Simulation summary

Q: What does HSE06 at r2SCAN's lattice give for Ga on As's site next to interstitial Li in zinc-blende GaAs in F-43m (charge 0, Cs but nearly C3v symmetry)?
A: The shortest Li–Ga bond length at the defect (64-site supercell, single k-point) is 2.491 Å.